First-principles data

gaseous Si(nPr)F3, name: trifluoro(propyl)silane by binary-encounter-Bethe (BEB) theory on G0W0 levels//ωB97X-D3(BJ) (remark: not checked against measurements) => electron-impact ionization rate coefficient (Maxwellian electrons, kT = 2 eV) 9.2e-17 m³/s, electron-impact ionization rate coefficient (Maxwellian electrons, kT = 3 eV) 1.2e-15 m³/s, electron-impact ionization rate coefficient (Maxwellian electrons, kT = 5 eV) 1.1e-14 m³/s, electron-impact ionization rate coefficient (Maxwellian electrons, kT = 10 eV) 7.3e-14 m³/s
hydroxyl-terminated wurtzite ZnO(0001) with bridging OH at a surface density of 5.6 nm⁻², O atom (in C4H10AlO; bonded to C and Al, and to Zn of the surface) of the adsorbed product of the step O-H* + AlMe2(OiPr) → O-AlMe(OiPr)* + CH4, surface coverage 0.92 nm⁻² by HSE06 ΔSCF on r2SCAN+rVV10 geometries (remark: its lab check passed, but had no case like this; the slab has an unscreened polarization field; the slab's own field lowers the top's lines by roughly 0.2 eV against the substrate's; the product may have lower forms) => core-level O 1s binding energy (from the vacuum level of the adsorbate-free surface, calibrated to one measured line) 534.69 eV, core-level O 1s binding-energy shift (relative to the substrate's own line) 1.58 eV
BAs (F-43m) with C on 6.25% of the B sites (2.3×10²¹ cm⁻³), periodic array of neutral dopants, at the undoped r2SCAN lattice, no spin-orbit coupling by r²SCAN (remark: not checked against measurements) => Fermi level above the conduction band edge (undoped host with as many electrons in jellium) 0.442 eV
HfF4 (100) surface, reaction Hf* + 4 F* + 2 H2O(g) → Hf vacancy + HfF2(OH)2(g) + 2 HF(g) at a top Hf atom (originally bonded to 6 F), 1.52 nm² supercell by ωB97M-V//r2SCAN+rVV10 (remark: r2SCAN+rVV10 missed its lab check on which materials etch) => overall reaction energy per atom removed 4.63 eV
α-cristobalite SiO2(101) with 4.9 single silanols per nm², reaction O-SiI3* + H2O → O-SiI2(OH)* + HI (co-reactant's ligand exchange; following O-H* + SiI4 → O-SiI3* + HI; the grafted Si is bonded to one O of the surface), 1.63 nm² cell by RPBE//r2SCAN+rVV10 (remark: not checked against measurements) => adsorption energy before reaction (negative if bound) -0.39 eV, reaction energy (from the separated reactants to the separated products) -0.38 eV, reaction energy (from the separated reactants to the separated products, at the best site found) -0.51 eV, reaction energy (from the separated reactants to the adsorbed products, before desorption) -0.37 eV, desorption energy of the gaseous product -0.01 eV
reaction O2* → 2 O* on Al/Cu-terminated η2-CuAl(001) (axes b < c < a) by harmonic transition-state theory on optB88-vdW//rev-vdW-DF2 (remark: the same calculation in rev-vdW-DF2 missed its lab check on barriers; the saddle has no imaginary mode on a rigid slab; it probably has a faster way to split; the saddle is mainly another motion than the bond's breaking) => log10 of the forward rate constant in s⁻¹ (200 °C) 12.1, log10 of the forward rate constant in s⁻¹ (300 °C) 12.1, log10 of the forward rate constant in s⁻¹ (400 °C) 12.1, log10 of the backward rate constant in s⁻¹ (300 °C, per site at unit coverages) -23.7, log10 of the reaction probability per collision from the gas (300 °C) 0.0
an extra O atom in amorphous Cu50Zr50, in one cell, at the most stable site, with nearby atoms Zr 2.19, Zr 2.23, Zr 2.27, Zr 2.30, Zr 2.41, Zr 2.46 Å away by r²SCAN (remark: a learned potential made the glass) => Bader charge of O -1.48 e, rough partial volume of O -0.2 Å³, change in the cell's magnetic moment on adding O 0.09 μB, largest displacement of a host atom (one of Zr) 0.31 Å
hydroxylated monoclinic HfO2(-111), with 2.3 terminal OH and 2.3 bridging OH per nm², C atom (bonded to 4 C; one of 2 alike) of intact adsorbed 2,2,6,6-tetramethyl-3,5-heptanedione (enol), coverage 0.57 per nm² by r2SCAN ΔSCF on r2SCAN+rVV10 geometries (remark: not checked against measurements; at best metastable, as a reacted form is lower) => core-level C 1s binding-energy shift (relative to C bonded to 4 C in gaseous Hthd, a mean over 2 such atoms) -0.01 eV, initial-state part of the C 1s shift (relative to C bonded to 4 C in gaseous Hthd, a mean over 2 such atoms) 0.88 eV, final-state (screening) part of the C 1s shift (relative to C bonded to 4 C in gaseous Hthd, a mean over 2 such atoms) -0.89 eV
La atom inserted into amorphous Na2Si2O5, Fermi level in the centre of the gap by DD-PBE0 on r2SCAN geometries (remark: not checked against measurements; a learned potential made the glass) => most stable charge state 3 e
the reaction Hf(MeCp)(NH3)* → Hf(MeCp)* + NH3* on Hf/N-terminated HfN(100) by rev-vdW-DF2 (remark: this method missed its lab check) => activation barrier from the adsorbed reactant 0.77 eV
amorphous ternary oxide containing gallium and zinc in a mole ratio of 1 to 2, O atom (neighbours Ga at 1.86 Å (which has 4 O), Zn at 1.93 Å (4 O), Zn at 2.10 Å (4 O), Ga at 2.14 Å (3 O); 2.77 Å from the defect) at an O vacancy holding one H (charge -1; as H on metal; the missing O was bonded to 3 Ga; nearest metals Ga at 1.5 Å, Ga at 1.9 Å, Ga at 2.0 Å, Zn at 2.5 Å and Zn at 3.4 Å) by r²SCAN (remark: not checked against measurements; a learned potential made the glass; it may ionize in a larger cell; metals trap two of the electrons, and in HSE06 such forms are almost never as stable as charge +1; without the cell's charged background, about 0.2 eV higher per unit of positive charge; with the core hole its sign may differ) => initial-state O 1s binding-energy shift (relative to its element's mean in the defect-free film) -0.31 eV, initial-state O 1s binding-energy shift (relative to the same atom without the defect) -0.49 eV
ordered Mg0.5Zn0.5O (space group Pmc2_1), K dopant on a Mg site, atomically ordered alloy by HSE06 (remark: a further charge may be stable; not checked against measurements) => highest stable charge 1 e, lowest stable charge -1 e
bare Rh(111), surface Rh atom (bonded to 9 Rh, and to O of the adsorbate; 0.1 Å above the adsorbate-free surface's top heavy atom) beside intact adsorbed SiMe3(OH), coverage 1.01 per nm² by r2SCAN+rVV10 => shortest bond length Rh-Rh 2.69 Å, longest bond length Rh-Rh 2.71 Å, bond length Rh-O (to the adsorbate) 2.21 Å
amorphous ternary oxide containing gallium and zinc in a mole ratio of 2 to 1, Ga atom (bonded to 4 O; 3.37 Å from the defect) at interstitial H (charge +1; as a hydroxyl; nearest metals Ga at 2.4 Å, Ga at 2.6 Å, Zn at 2.6 Å, Ga at 2.6 Å and Zn at 3.2 Å) by r²SCAN (remark: such values missed their lab check; a learned potential made the glass) => quadrupole coupling C_Q of ⁷¹Ga -18.1 MHz, field-gradient asymmetry η 0.32
elemental ruthenium (Ru) (space group P6_3/mmc), ordered alloy with tungsten at a site fraction x = 1/16 on the ruthenium sublattice, charge-neutral Ru15W cell with P-6m2 symmetry by PBEsol => mean lattice constant a (of the host's cell) 2.699 Å, mean lattice constant c (of the host's cell) 4.268 Å
rhodium aluminide (RhAl) (space group Pm-3m), Sc dissolved, element-rich limits at μi = μi(pure element) or where a vacancy formation energy reaches zero, other compounds neglected by PBEsol on r2SCAN geometries (remark: the same calculation in r2SCAN missed its lab check) => equilibrium activation energy of diffusion by Al vacancies, from its most stable site (Rh-rich) 2.24 eV, equilibrium activation energy of diffusion by Al vacancies, from its most stable site (Al-rich) 4.18 eV
clean (111)-oriented Cu2O surface, C atom (bonded to H, N and C; one of 2 alike) of intact adsorbed pyridine, surface coverage 0.81 nm⁻² by r2SCAN+rVV10 (remark: another termination may be more stable; the surface is metastable, as it has a lower form; includes a rearrangement of the slab) => bond length C-H 1.09 Å, bond length C-N 1.35 Å, bond length C-C 1.38 Å, height above the adsorbate-free surface's top heavy atom 2.1 Å
reaction Co(iPr-amd)2* → Co(CH3CH(CH3)NC(CH3)NC(CH3)CH3)(iPr-amd)* + H* on Co/Si-terminated CoSi(100) precovered with 0.6 iPr-amd per nm², 1.56 nm² cell, iPr-amd: N,N'-diisopropylacetamidinate by harmonic transition-state theory on rev-vdW-DF2 (remark: this method missed its lab check on clean surfaces' barriers; DFT didn't follow the whole path; may be too fast, as any rise to the separated fragments isn't counted) => log10 of the reaction probability per collision from the gas (300 °C, if the layer doesn't block it) 0.0
amorphous In-Ga-Zn oxide (In:Ga:Zn = 5:1:6), O atom (bonded to 2 In and 1 Zn at 1.94 to 2.24 Å), defect-free, quenched sample 7 by r²SCAN (remark: such values missed their lab check; a learned potential made the glass) => quadrupole coupling C_Q of ¹⁷O 3.15 MHz, field-gradient asymmetry η 0.28
ZnO:Mo (P63mc, [Mo] = 2.6×10²¹ cm⁻³, 6.25% of Zn sites), periodic neutral doping, host r2SCAN lattice, single mirror plane at the site, without spin-orbit coupling by LAK on r2SCAN geometries (remark: not checked against measurements; another form is close in energy, and other methods may prefer it) => theoretical mean energy of the majority-spin impurity band in the gap (above the valence band edge) 1.08 eV, theoretical bottom of the majority-spin impurity band in the gap (above the valence band edge) 0.93 eV, theoretical top of the majority-spin impurity band in the gap (above the valence band edge) 1.26 eV, filling of the majority-spin impurity band in the gap 100 %, share on Mo of the majority-spin impurity band in the gap 73 %, share on Mo's neighbors of the majority-spin impurity band in the gap 16 %
an N dangling bond (backed by two Si) with added F near the interface of Si3N4 on the polar faces of Al0.25Ga0.75N, 4.6 Å into the amorphous Si3N4 from interface 2, the N face, (000-1), of Al0.25Ga0.75N against Si3N4 by HISS (remark: one site in one model; the site was built around H, so may be tight; a lower structure may be missing; a nearby site is lower; a lower state of another sort isn't counted; not checked against measurements) => binding energy (positive if bound) relative to a free F atom (charge 0 before and after) 2.37 eV
a 6-layer stack of WS2 in AbA CaC BcB CaC AbA BcB stacking, sites lettered from the bottom, anions in capitals by HSE06 on r2SCAN+rVV10 geometries (remark: not checked against measurements) => mean electrostatic potential at layer 2's atoms minus layer 1's (from the bottom) 54.2 mV, mean electrostatic potential at layer 3's atoms minus layer 2's (from the bottom) 49.3 mV, mean electrostatic potential at layer 4's atoms minus layer 3's (from the bottom) -49.2 mV, mean electrostatic potential at layer 5's atoms minus layer 4's (from the bottom) -49.6 mV, mean electrostatic potential at layer 6's atoms minus layer 5's (from the bottom) -54.2 mV
the reaction WO(C2H5)F3* → WOF3* + C2H5* on W(110) by harmonic transition-state theory on RPBE//rev-vdW-DF2 => log10 of the forward rate constant in s⁻¹ (200 °C) 6.7, log10 of the forward rate constant in s⁻¹ (300 °C) 7.9, log10 of the forward rate constant in s⁻¹ (400 °C) 8.7, log10 of the backward rate constant in s⁻¹ (300 °C, per site at unit coverages) -2.4
clean (110)-oriented InP surface, surface In atom (bonded to 3 P, and to N of the adsorbate; 0.3 Å below the adsorbate-free surface's top heavy atom; one of 2 alike) beside the adsorbed product of the step N2H4 → NHNH2* + H* (N2H4 dissociates at a bond to H), surface coverage 0.68 nm⁻² by PBEsol ΔSCF on r2SCAN+rVV10 geometries (remark: its lab check passed, but had no case like this; the product may have lower forms) => core-level In 3d5/2 binding-energy shift (relative to the substrate's own line) -0.09 eV